MACE-MPA-0+D3(BJ) (machine-learned potential) gives ordered Ge0.25Si0.75O2 [Immm, orthorhombic] (+3% shear strain between [010] and [001]) an energy relative to the unstrained cell of 2.296 meV/atom and a shear stress of 2.975 GPa.